Computed values

## titanium silicate model compound Si(OH)3-OTi(OH)3 undergoing Si–O cleavage by HF combined with H3O⁺ in aqueous medium, 3 further explicit waters, etchant at 1 mol/L, its parts already together, associative path
PBE0-D3(BJ)/SMD//B3LYP-D4 results
remark: this method missed its lab check; the metal has fewer neighbors than in many solids, so may react far more easily than its film; the metal may hold too few waters; forms with a further bridge, which can be much lower, were left out
Gibbs free energy barrier at 25 °C (largest rise from the reactants or any preceding minimum): 36.5 kJ/mol
common logarithm of the transition-state theory (TST) rate per bond per second with 1 molar pre-associated etchant at 25 °C: 6.4

## a shorted capacitor of polar (Pca21) ZrO2 (001) between Mo(110) electrodes, 8 cation planes thick, bcc Mo strained to fit the film, abrupt single-domain model, polarization counted from cubic fluorite, with 1/2 H added for each outermost cation at its top interface, polarized away from the top interface
r²SCAN+rVV10 results
remark: the same calculation in HSE06 missed its lab check
electron barrier height for polarization directed away from the interface: 1.56 eV
Φn (P pointing toward the interface): 1.40 eV
Schottky barrier for holes ΦBp (P away from the contact): 2.85 eV
Schottky barrier for holes ΦBp (P toward the contact): 3.01 eV